First-principles data

CHCHCCH* → CHCCHC* + H* on Ru(101̄5) by RPBE//rev-vdW-DF2 => forward activation barrier from the adsorbed reactant 0.33 eV
C₂H₂* → CHC* + H* on Rh(111) precovered with 4.0 CH₃C/nm², surface cell area 1.01 nm² by optB88-vdW//rev-vdW-DF2 (remark: the same calculation in rev-vdW-DF2 missed its lab check on clean surfaces' barriers) => forward activation barrier from the adsorbed reactant 1.09 eV, reverse activation energy relative to the separately adsorbed products 0.72 eV, transition-state energy relative to that on the clean surface, both referenced to the gas phase 0.13 eV
the reaction BHF* → BF* + H* on Mo(321) by rev-vdW-DF2 (remark: this method missed its lab check) => forward activation barrier from the adsorbed reactant 0.13 eV
BNB* → BN* + B* on Ir(211) by RPBE//rev-vdW-DF2 => forward activation barrier from the adsorbed reactant 1.19 eV
SiBr₂Cl* → SiBrCl* + Br* on the Si-terminated C54-TiSi₂(111) surface by rev-vdW-DF2 (remark: this method missed its lab check) => forward activation barrier from the adsorbed reactant 0.12 eV